Simulation summary

MoSi2 (I4/mmm), C11b structure, under a constant hydrostatic tension of 2 GPa, in shear on (110) along [1-11], other stresses relaxed, stress and strain counted from the hydrostatic state by r2SCAN (remark: not checked against measurements) -> ideal shear strength (first maximum of the true stress) 30.5 GPa, critical engineering shear strain at the stress peak 24.5 %
hexagonal GaN (P63mc), wurtzite phase, sheared on the (0001) plane in the [1-100] direction at a fixed pressure of −2 GPa, remaining stresses relaxed, stress and strain measured from the hydrostatically loaded crystal by r2SCAN (remark: not checked against measurements) -> ideal shear strength (first maximum of the true stress) 21.5 GPa, critical engineering shear strain at the stress peak 33.4 %
InP (F-43m), in shear on (001) along [100], other stresses relaxed by RPBE (remark: the same calculation in r2SCAN missed its lab check) -> ideal shear strength (first maximum of the true stress) 9.43 GPa
cubic Nb (Im-3m), (123)[-1-11] shear loading, all other σ_ij = 0 by RPBE (remark: the same calculation in r2SCAN missed its lab check) -> ideal shear strength (first maximum of the true stress) 6.05 GPa
cubic GaAs (F-43m), (111)[-1-12] shear loading, all other σ_ij = 0 by r2SCAN (remark: this method missed its lab check) -> ideal shear strength (first maximum of the true stress) 10.6 GPa, ideal-strength-to-shear-modulus ratio 0.271
orthorhombic NiSi (Pnma), MnP prototype, b < a < c setting, pure shear stress on (001) along [010], other strains free to relax by RPBE (remark: the same calculation in r2SCAN missed its lab check; not well converged with the k-mesh, so an early peak may not be real) -> ideal shear strength (first maximum of the true stress) 7.18 GPa
Mo (Im-3m), in shear on (112) along [11-1], other stresses relaxed by RPBE (remark: the same calculation in r2SCAN missed its lab check; in r2SCAN an instability sets in before the peak) -> ideal shear strength (first maximum of the true stress) 20.4 GPa
Ge (Fd-3m), under a constant hydrostatic tension of 2 GPa, in shear on (111) along [11-2], other stresses relaxed, stress and strain counted from the hydrostatic state by HSE06 on r2SCAN geometries (remark: not checked against measurements; a rough estimate, from a coarse k-mesh) -> theoretical shear strength estimated at the r2SCAN peak-stress strain 6.35 GPa